| Formula | Space group | Case | Functional | Remark | Result |
|---|---|---|---|---|---|
| amorphous indium gallium zinc oxide with an atomic ratio of In:Ga:Zn = 2:3:1 | - | H atom (of a hydroxyl; nearest O at 0.974 and 2.02 Å; its O has In at 2.20 Å (which has 6 O), In at 2.22 Å (6 O)) at interstitial H (charge +1; as a hydroxyl; nearest metals Ga at 2.6 Å, In at 2.7 Å, In at 2.7 Å, Zn at 3.2 Å and Ga at 3.2 Å) | LAK on r2SCAN geometries | such values missed their lab check, which had only other elements; a learned potential made the glass; includes a lasting rearrangement of the glass | ²H NMR quadrupolar coupling parameter C_Q 0.273 MHz; quadrupolar asymmetry 0.06 |
| hydroxylated (101) surface of α-cristobalite SiO2, 4.9 OH nm⁻², all single silanols | - | reaction O-Ni(acac)* + H2S → O-Ni(SH)* + Hacac (co-reactant's ligand exchange; following O-H* + Ni(acac)2 → O-Ni(acac)* + Hacac; the grafted Ni is bonded to one O and one OH of the surface), 1.63 nm² cell | ωB97M-V//r2SCAN+rVV10 | r2SCAN+rVV10 missed its lab check on barriers | Ea (relative to the adsorbed state) 0.67 eV; apparent activation energy (TS relative to the separated reactants) 0.14 eV; reverse reaction barrier relative to the adsorbed product state 0.24 eV; maximum uphill energy along the full pathway through desorption, from any state to any later one 1.52 eV |
| polar orthorhombic (Pca21) HfO2 with C on 1.56% of the anion sites and compensating vacancies on 1.56% of the O sites | - | stress-free, Hf32CO62 cell, uniform polarization reversal with oxygen crossing the cation planes, through Pbcm | r2SCAN+rVV10 | this method missed its lab check; real films switch at far lower fields | Ec (intrinsic, max. path slope, forward) 18.8 MV/cm; Ec (intrinsic, max. path slope, backward) 18.8 MV/cm |
| a single Sn adatom on 4H-SiC(0001), with one H on each top Si atom | - | - | rev-vdW-DF2 | the same calculation in r2SCAN+rVV10 missed its lab check on barriers | hopping barrier along the easiest diffusion direction 0.119 eV |
| initially bare amorphous InGaZnO4, then with 7.7 HCl per nm² added | - | recoil ejection of GaCl from the surface, kick along the outward normal to the group GaCl as a whole with ligands that it shared with its neighbours, which has 3 Ga-O, 1 Ga-Cl and 1 Cl-Zn bonds to the surface and whose Ga lies 4.11 Å below the highest atom, 1.16 nm² cell at 0 K, one trajectory after a recoil of 12.54 eV, the departing fragment being the kicked atoms with any ligands that hung on them, less any that have broken away | r2SCAN molecular dynamics | may be off, as the trajectory didn't conserve energy well; a learned potential made the glass | force opposing the fragment's departure at 11.8 fs 5.20 eV/Å; force opposing the fragment's departure at 23.8 fs 3.43 eV/Å; force opposing the fragment's departure at 37.3 fs 2.89 eV/Å; force opposing the fragment's departure at 50.8 fs 3.18 eV/Å; force opposing the fragment's departure at 68.8 fs 1.67 eV/Å; force opposing the fragment's departure at 87.68 fs 2.97 eV/Å |
| baddeleyite-type HfO2 | - | nitrogen on the oxygen site neighboring calcium on the hafnium site, charge 0, spin 1/2, on the O site with 3 Hf at a mean 2.08 Å, about C1 symmetry, nucleus: Hf with 6 O at 2.05 to 2.25 Å and 1 N at 2.40 Å, 2.4 Å from the atom with the most spin | PBEsol on HSE06 geometries | the isotropic part lacks core polarization | Hf-177 isotropic HFCC -9.04 MHz; ¹⁷⁷Hf dipolar HFC A_dip (A∥ = A_iso + 2A_dip) 1.52 MHz |
| cubic Mo | Im-3m, No. 229 | tungsten atoms randomly occupying molybdenum lattice sites, 6.0 per 100 lattice sites, atoms at rest, averaged over directions | r2SCAN + Kubo-Greenwood on PBEsol geometries | the extrapolation to zero broadening is over 20% unsure; may be somewhat high, as the method gives the perfect crystal a resistivity too; spin-orbit coupling, which is left out, would probably raise it | ρ_res 0.37 micro-ohm cm; residual resistivity per unit defect concentration 0.062 μΩ cm per % of sites |
| gaseous SiH | - | name: silylidyne radical | binary-encounter-Bethe (BEB) theory on G0W0 levels//ωB97X-D3(BJ) | not checked against measurements | Maxwellian-averaged ionization rate coefficient at an electron temperature of 2 eV 5.1e-16 m³/s; Maxwellian-averaged ionization rate coefficient at an electron temperature of 3 eV 2.9e-15 m³/s; Maxwellian-averaged ionization rate coefficient at an electron temperature of 5 eV 1.3e-14 m³/s; Maxwellian-averaged ionization rate coefficient at an electron temperature of 10 eV 5e-14 m³/s |
| (0001) face of β-Si3N4 carrying 6.0 Si–H and 6.0 NH per nm² | - | etch step (*N)2(*NH)SiH + HF(g) → (*N)(*NH)SiHF + *NH (HF breaking the Si-N back bond (to *N)), 1.50 nm² cell | transition-state theory on RPBE//r2SCAN+rVV10 | r2SCAN+rVV10 missed its lab check on barriers | log10(r/s⁻¹) for barrier crossing per vacant site from the gas at 1 Torr and 25 °C -12.6; log10(r/s⁻¹) for barrier crossing per vacant site from the gas at 1 Torr and 250 °C -6.3; log10(r/s⁻¹) for barrier crossing per vacant site from the gas at 1 Torr and 600 °C -3.0 |
| S at the symmetric [1-100] tilt grain boundary with (11-22) boundary plane in hcp Ru | - | one solute atom per 0.95 nm² | DFT-PBEsol | only its sign in r2SCAN was checked against measurements | solute-induced change in the work of separation per solute atom in the Rice-Wang model, solute staying where cleavage leaves it (negative = embrittling) -3.03 eV |
| first intermediate in the cleavage of the Si–N bond of the SiCN cluster model SiF3-NHCH3 by OH⁻ in water | - | 3 further explicit waters, etchant at 1 mol/L, associative path; at this point: adduct | ωB97M-V/SMD//B3LYP-D4 | - | bond order (Wiberg) of the Si–N linkage to the departing fragment 0.83; intrinsic atomic orbital (IAO) charge on the Si center 1.96 e; charge of the departing N atom in the intrinsic atomic orbital basis -0.88 e; Wiberg bond index of the newly formed Si–O bond 0.43 |
| GaAs (001) (clean, c(4x4) beta reconstruction) | - | reaction SbH3(g) → SbH2* + H* (dissociative adsorption) at the two atoms of one dimer (bare As and bare As), the dimer is the middle one of its block, 1.28 nm² cell | transition-state theory on RPBE//r2SCAN+rVV10 | r2SCAN+rVV10 missed its lab check on barriers | log10(rate/s⁻¹) per free site from the gas at 1 Torr, 400 °C -8.0; log10(rate/s⁻¹) per free site from the gas at 1 Torr, 550 °C -5.9; log10(rate/s⁻¹) per free site from the gas at 1 Torr, 700 °C -4.5 |
| amorphous Ga-Zn oxide (Ga:Zn = 1:2) | - | Ga atom (bonded to 4 O; 2.37 Å from the defect) at interstitial H (charge -1; as a hydroxyl; nearest metals Ga at 2.4 Å, Zn at 2.4 Å, Zn at 2.5 Å, Zn at 2.6 Å and Zn at 2.7 Å) | DFT-r2SCAN | not checked against measurements; a learned potential made the glass; metals trap two of the electrons, and in HSE06 such forms are almost never as stable as charge +1; without the cell's charged background, about 0.2 eV higher per unit of positive charge; with the core hole its sign may differ | initial-state Ga 1s core-level binding energy shift relative to the Ga average in the defect-free film -0.20 eV; initial-state contribution to the Ga 1s binding energy shift, referenced to the same atom with no defect present 0.56 eV |
| gaseous CrO2(NEtMe)2 | - | name: bis(ethylmethylamido)dioxochromium | ωB97M-V//ωB97X-D3(BJ) | - | anion relaxation energy (E_relaxed − E_neutral geometry) -0.79 eV |
| orthorhombic IrSi | Pnma, No. 62 | vacancy-mediated tungsten diffusion, on Ir's site, paired with a vacancy of Ir, axes b < a < c, rich limits set by the pure elements or spontaneous vacancies, ignoring other compounds | DFT-r2SCAN | this method missed its lab check; a lower path may be missing; diffusion in real samples may be far faster | activation energy for diffusion including vacancy formation in the iridium-rich limit 4.78 eV; activation energy for diffusion including vacancy formation in the silicon-rich limit 3.32 eV |
| gas-phase DEA of Pt(NH2)(acac) giving the Pt(NH2)⁻ anion and a neutral acac radical | - | acac: acetylacetonato | r2SCAN-D4//ωB97X-D3(BJ) | not checked against measurements | Eth (thermochemical, 0 K) 2.29 eV |